Simulation summary

r²SCAN gives Ag2PbGaF8 (space group P2/m) a nearest neighbours (Ga–F) of 1.90 Å, a nearest neighbours (Ag–F) of 2.24 Å and a nearest neighbours (Pb–F) of 2.45 Å.

r2SCAN+rVV10 gives orthorhombic BeCdTe2 (space group No. 26) a nearest neighbours (Be–Te) of 2.44 Å and a nearest neighbours (Cd–Te) of 2.80 Å.

r2SCAN+rVV10 gives rhombohedral CeNp3Rb3S8 (space group No. 166) a nearest neighbours (Np–S) of 2.79 Å, a nearest neighbours (Ce–S) of 2.81 Å and a nearest neighbours (Rb–S) of 3.34 Å.

r²SCAN gives tetragonal Ga2InTi9 (space group No. 123) a nearest neighbours (Ti–Ga) of 2.82 Å, a nearest neighbours (Ti–Ti) of 2.83 Å and a nearest neighbours (Ti–In) of 2.89 Å.

r²SCAN gives monoclinic FeP4 (iron tetraphosphide) (space group No. 15) a nearest neighbours (Fe–P) of 2.18 Å and a nearest neighbours (P–P) of 2.18 Å.

r2SCAN+rVV10 predicts that monoclinic AcAgSrTe3 (space group No. 11) has a nearest neighbours (Ag–Te) of 2.90 Å, a nearest neighbours (Ac–Te) of 3.25 Å and a nearest neighbours (Sr–Te) of 3.39 Å.

r²SCAN gives Sc2TaCo3 (space group Cmmm) a nearest neighbours (Ta–Co) of 2.58 Å and a nearest neighbours (Sc–Co) of 2.70 Å.

r²SCAN predicts that tetragonal CuLaMgSn2 (space group No. 119) has a nearest neighbours (Cu–Sn) of 2.74 Å, a nearest neighbours (Mg–Sn) of 2.74 Å and a nearest neighbours (La–Sn) of 3.48 Å.

r²SCAN gives orthorhombic As2Rh3Sr3 (space group No. 62) a nearest neighbours (Rh–As) of 2.46 Å and a nearest neighbours (Sr–Rh) of 2.85 Å.

r2SCAN+rVV10 gives cubic Cl6H8N2Tc (space group No. 225) a nearest neighbours (N–H) of 1.03 Å and a nearest neighbours (Tc–Cl) of 2.36 Å.

r²SCAN predicts that tetragonal CuGa2MnPd4 (space group No. 123) has a nearest neighbours (Pd–Cu) of 2.64 Å, a nearest neighbours (Pd–Ga) of 2.64 Å and a nearest neighbours (Mn–Pd) of 2.65 Å.

r²SCAN predicts that tetragonal Ag3Cu7 (space group No. 123) has a nearest neighbours (Cu–Cu) of 2.46 Å, a nearest neighbours (Cu–Ag) of 2.69 Å and a nearest neighbours (Ag–Ag) of 2.85 Å.

r2SCAN+rVV10 predicts that CsPaH2Br8 (space group P-1) has a nearest neighbours (H–Br) of 1.44 Å, a nearest neighbours (Pa–Br) of 2.70 Å and a nearest neighbours (Cs–Br) of 3.81 Å.

r2SCAN+rVV10 gives tetragonal H4NTe2 (space group No. 121) a nearest neighbours (N–H) of 1.03 Å and a nearest neighbours (H–Te) of 2.88 Å.

r²SCAN gives monoclinic Be2F5Tl (space group No. 15) a nearest neighbours (Be–F) of 1.50 Å and a nearest neighbours (Tl–F) of 2.84 Å.

r²SCAN predicts that Na2LiAg3Cl6 (space group C2/m) has a nearest neighbours (Li–Cl) of 2.61 Å, a nearest neighbours (Ag–Cl) of 2.73 Å and a nearest neighbours (Na–Cl) of 2.76 Å.

r²SCAN gives orthorhombic BaBi2Nb2O9 (BBN) (space group No. 36) a nearest neighbours (Nb–O) of 1.87 Å, a nearest neighbours (Bi–O) of 2.15 Å and a nearest neighbours (Ba–O) of 2.76 Å.

r²SCAN predicts that monoclinic S3TiY (space group No. 14) has a nearest neighbours (Ti–S) of 2.36 Å and a nearest neighbours (Y–S) of 2.80 Å.

r²SCAN gives PdBi (space group P63/mmc) a nearest neighbours (Pd–Bi) of 2.85 Å.

r²SCAN predicts that hexagonal AuC3Ta2V2 (space group No. 194) has a nearest neighbours (V–C) of 2.03 Å, a nearest neighbours (Ta–C) of 2.21 Å and a nearest neighbours (V–Au) of 2.82 Å.

r²SCAN gives rhombohedral AsF6Rb2Tl (space group No. 146) a nearest neighbours (As–F) of 1.82 Å, a nearest neighbours (Tl–F) of 2.47 Å and a nearest neighbours (Rb–F) of 2.75 Å.

r2SCAN+U gives tetragonal BaF5Pu (space group No. 123) a nearest neighbours (Pu–F) of 2.39 Å, a nearest neighbours (Ba–F) of 2.83 Å and a nearest neighbours (F–F) of 2.83 Å.

r²SCAN predicts that tetragonal Cu2ScZr (space group No. 123) has a nearest neighbours (Sc–Cu) of 2.80 Å and a nearest neighbours (Zr–Cu) of 2.83 Å.

r2SCAN+rVV10 gives monoclinic As7Cs2Na (space group No. 14) a nearest neighbours (As–As) of 2.35 Å, a nearest neighbours (Na–As) of 2.96 Å and a nearest neighbours (Cs–As) of 3.60 Å.